First-principles data

BiSbS$_3$ (Pnma, orthorhombic) by r²SCAN+rVV10 → shallow-acceptor binding energy (hydrogenic effective-mass model) 7.6 meV, acceptor Bohr radius 19.8 Å, hydrogenic donor binding energy 3.7 meV, orbit radius of a donor electron in the hydrogenic model 41.5 Å, total (electronic + ionic) dielectric constant ε$_0$ for screening of a point charge 49.5
Mg$_3$In$_2$S$_6$ (C2/m, monoclinic) by r2SCAN → shallow-acceptor binding energy (hydrogenic effective-mass model) 71.3 meV, acceptor Bohr radius 5.1 Å, hydrogenic donor binding energy 27.5 meV, orbit radius of a donor electron in the hydrogenic model 12.9 Å, total (electronic + ionic) dielectric constant ε$_0$ for screening of a point charge 19.7
Pb$_9$TiO$_{11}$ (P4, tetragonal) by r²SCAN+rVV10 → shallow-acceptor binding energy (hydrogenic effective-mass model) 98.8 meV, acceptor Bohr radius 3.9 Å, hydrogenic donor binding energy 21.4 meV, orbit radius of a donor electron in the hydrogenic model 17.1 Å, total (electronic + ionic) dielectric constant ε$_0$ for screening of a point charge 19.9
KAg$_2$PS$_4$ (I-42m, tetragonal) by r2SCAN → shallow-acceptor binding energy (hydrogenic effective-mass model) 111.2 meV, acceptor Bohr radius 7.2 Å, hydrogenic donor binding energy 47.6 meV, orbit radius of a donor electron in the hydrogenic model 16.4 Å, total (electronic + ionic) dielectric constant ε$_0$ for screening of a point charge 9.3